First-principles data

When rhombohedral InCu$_{4}$P$_{10}$ (No. 160) is calculated with r²SCAN, the Cu 3d orbital occupancy per atom is 9.7, the copper 3d band centre (filled states only, Fermi level at zero) is -2.73 eV, the In 5s orbital occupancy per atom is 1.3, the indium 5s band centre (filled states only, Fermi level at zero) is -4.72 eV, the In 5p orbital occupancy per atom is 1.8 and the indium 5p band centre (filled states only, Fermi level at zero) is -3.23 eV.
We ran r²SCAN on triclinic Co$_{19}$Ge$_{12}$ (No. 1) and found that its Co 3d orbital occupancy per atom is 7.9, its cobalt 3d band centre (filled states only, Fermi level at zero) is -2.24 eV, its Ge 4s orbital occupancy per atom is 1.5, its germanium 4s band centre (filled states only, Fermi level at zero) is -9.56 eV, its Ge 4p orbital occupancy per atom is 3.0 and its germanium 4p band centre (filled states only, Fermi level at zero) is -4.32 eV.
When tetragonal PtRhNi$_{2}$Si$_{2}$ (No. 99) is calculated with r²SCAN, the Ni 3d orbital occupancy per atom is 8.9, the nickel 3d band centre (filled states only, Fermi level at zero) is -2.22 eV, the Rh 4d orbital occupancy per atom is 8.5, the rhodium 4d band centre (filled states only, Fermi level at zero) is -2.61 eV, the Pt 5d orbital occupancy per atom is 9.0 and the platinum 5d band centre (filled states only, Fermi level at zero) is -4.00 eV.
We ran r²SCAN on monoclinic NaLiN$_{2}$O$_{6}$ (No. 15) and found that its N 2p orbital occupancy per atom is 1.8, its band center ε_2p − E$_{VBM}$ of occupied N states is -7.72 eV, its O 2p orbital occupancy per atom is 4.5 and its band center ε_2p − E$_{VBM}$ of occupied O states is -3.08 eV.
We ran r²SCAN on Y2MgGa9 (P4/mmm) and found that its Y 4d orbital occupancy per atom is 2.4, its yttrium 4d band centre (filled states only, Fermi level at zero) is -2.77 eV, its Ga 4s orbital occupancy per atom is 1.2, its gallium 4s band centre (filled states only, Fermi level at zero) is -6.02 eV, its Ga 4p orbital occupancy per atom is 2.0 and its gallium 4p band centre (filled states only, Fermi level at zero) is -3.54 eV.
We ran r²SCAN on orthorhombic K$_{3}$NpO$_{6}$H$_{2}$ (No. 56) and found that its K 3p orbital occupancy per atom is 6.0, its band center ε_3p − E$_{VBM}$ of occupied K states is -11.62 eV, its Np 6d orbital occupancy per atom is 1.8, its band center ε_6d − E$_{VBM}$ of occupied Np states is -3.05 eV, its Np 5f orbital occupancy per atom is 3.6 and its band center ε_5f − E$_{VBM}$ of occupied Np states is -1.75 eV.
When NiTi2S4 (Fd-3m) is calculated with r²SCAN, the Ni 3d orbital occupancy per atom is 8.8, the nickel 3d band centre (filled states only, Fermi level at zero) is -1.38 eV, the Ti 3d orbital occupancy per atom is 2.7, the titanium 3d band centre (filled states only, Fermi level at zero) is -3.14 eV, the S 3p orbital occupancy per atom is 4.6 and the sulfur 3p band centre (filled states only, Fermi level at zero) is -4.14 eV.
When orthorhombic Ta$_{2}$GaF$_{11}$ (No. 72) is calculated with r²SCAN, the F 2p orbital occupancy per atom is 5.5 and the band center ε_2p − E$_{VBM}$ of occupied F states is -4.11 eV.
We ran r2SCAN+rVV10 on Pb3Ge5Br16 (Cm) and found that its Br 4p orbital occupancy per atom is 5.3 and its band center ε_4p − E$_{VBM}$ of occupied Br states is -2.14 eV.
When Ti2FeNiBi2 (I-42d) is calculated with r²SCAN, the Ti 3d orbital occupancy per atom is 2.9, the band center ε_3d − E$_{VBM}$ of occupied Ti states is -1.90 eV, the Fe 3d orbital occupancy per atom is 7.0, the band center ε_3d − E$_{VBM}$ of occupied Fe states is -1.85 eV, the Ni 3d orbital occupancy per atom is 8.9 and the band center ε_3d − E$_{VBM}$ of occupied Ni states is -2.56 eV.
When rhombohedral K$_{2}$RbSbCl$_{6}$ (No. 146) is calculated with r2SCAN+rVV10, the Sb 5p orbital occupancy per atom is 1.9, the Cl 3p orbital occupancy per atom is 5.6 and the band center ε_3p − E$_{VBM}$ of occupied Cl states is -1.94 eV.
When Ni2IrPt (R-3m) is calculated with r²SCAN, the Ni 3d orbital occupancy per atom is 8.7, the nickel 3d band centre (filled states only, Fermi level at zero) is -2.16 eV, the Ir 5d orbital occupancy per atom is 8.0, the iridium 5d band centre (filled states only, Fermi level at zero) is -3.73 eV, the Pt 5d orbital occupancy per atom is 9.0 and the platinum 5d band centre (filled states only, Fermi level at zero) is -3.96 eV.
When tetragonal CrPrO$_{4}$ (No. 141) is calculated with r2SCAN+U, the Pr 5d orbital occupancy per atom is 1.1, the band center ε_5d − E$_{VBM}$ of occupied Pr states is -4.62 eV, the Cr 3d orbital occupancy per atom is 3.9, the band center ε_3d − E$_{VBM}$ of occupied Cr states is -5.06 eV, the O 2p orbital occupancy per atom is 4.8 and the band center ε_2p − E$_{VBM}$ of occupied O states is -4.04 eV.
When InSbTe2 (P21/m) is calculated with r2SCAN+rVV10, the In 5s orbital occupancy per atom is 1.6, the indium 5s band centre (filled states only, Fermi level at zero) is -4.09 eV, the In 5p orbital occupancy per atom is 1.5, the Sb 5s orbital occupancy per atom is 1.9, the antimony 5s band centre (filled states only, Fermi level at zero) is -9.05 eV and the Sb 5p orbital occupancy per atom is 2.9.
When monoclinic InRuCe (No. 12) is calculated with r²SCAN, the Ce 5d orbital occupancy per atom is 2.4, the cerium 5d band centre (filled states only, Fermi level at zero) is -2.54 eV, the Ce 4f orbital occupancy per atom is 1.1, the cerium 4f band centre (filled states only, Fermi level at zero) is -1.49 eV, the Ru 4d orbital occupancy per atom is 7.2 and the ruthenium 4d band centre (filled states only, Fermi level at zero) is -2.58 eV.
We ran r2SCAN+rVV10 on C12H24N2O6S2V (P1) and found that its C 2p orbital occupancy per atom is 2.7, its band center ε_2p − E$_{VBM}$ of occupied C states is -6.02 eV, its O 2p orbital occupancy per atom is 4.7, its band center ε_2p − E$_{VBM}$ of occupied O states is -4.55 eV, its S 3p orbital occupancy per atom is 4.0 and its band center ε_3p − E$_{VBM}$ of occupied S states is -2.75 eV.